Simulation summary

Calculations on an O atom (neighbours Zn at 1.81 Å (which has 3 O), Ga at 1.83 Å (4 O), In at 2.10 Å (4 O); 3.99 Å from the defect) at an O vacancy holding one H (charge +1; as H on metal; the missing O was bonded to 2 In and 1 Ga; nearest metals In at 2.0 Å, Ga at 2.0 Å, In at 2.1 Å, Ga at 3.0 Å and In at 3.5 Å) in amorphous InGaZnO4 of low density (5.24 g/cm³) with HSE06 on r2SCAN geometries (remark: such values missed their lab check; a learned potential made the glass) yield a quadrupole coupling C_Q of ¹⁷O of 5.94 MHz and a field-gradient asymmetry η of 0.12.